First-principles data

| Crystal | Symmetry | System | Method | Remark | Result |
|---|---|---|---|---|---|
| CuAl3As2Te2 | P-4m2 | temperature: 300, grain: 20, mass of: Te, mass: 79.0 | Boltzmann equation in the hybrid HSE06, with Te's mass set to 79 | - | ⟨κl⟩ (300 K, BTE, HSE06, one element assigned a different mass) 13.32 W m⁻¹ K⁻¹; κL along the highest-κL direction with one element's mass modified (BTE, HSE06, 300 K) 15.98 W m⁻¹ K⁻¹; HSE06 Boltzmann-transport lattice thermal conductivity κl along the poorest-conducting direction at 300 K after mass substitution on one element 8.01 W m⁻¹ K⁻¹; ratio of maximum to minimum directional lattice thermal conductivity at 300 K from the Boltzmann transport equation with HSE06 and a modified atomic mass for one element 2.00; HSE06-BTE mean phonon thermal conductivity κph at 300 K with no isotope disorder and the mass of one element substituted 13.54 W m⁻¹ K⁻¹; phonon ⟨Γ/ω⟩ at 300 K (HSE06, BTE, modified mass for one element) 0.73 % |
| Mg2Ag6Sb | P42/mnm | - | Meep, on r2SCAN | - | wire-grid extinction ratio (ER) at λ = 365 nm 23.0 dB; optical transmission through the wire-grid polarizer (WGP) at 365 nm 69 % |
| MgTi3O | Cmcm | - | DFT-r2SCAN | the magnetic order is undecided | maximum on-site magnetic moment 0.23 μ_B; net magnetization 0.00 T; abs((N_↑ − N_↓)/(N_↑ + N_↓)) at EF 0.00 %; energy gain of the FM state over the most stable alternative spin configuration -3 meV per magnetic atom |
| Mg14CdBi | P-6m2 | - | Meep, on r2SCAN | - | wire-grid extinction ratio (ER) at λ = 193 nm -2.7 dB; optical transmission through the wire-grid polarizer (WGP) at 193 nm 28 % |